Computed values

Formula & Space group & System & Theory & Remark & ΔE$_{sub}$ [eV] \\
\hline
Li6 S2 Se1 & No. 12 & substitutional arsenic on the sulfur site, 1 out of 8 & LDA & doubtful: it includes the strain energy of another functional's geometry & 3.66 \\
SrGe2O5 & P-1 & Sb substituting for Ge (site 1 of 3), 1 in 8 & HSE06 & - & 2.32 \\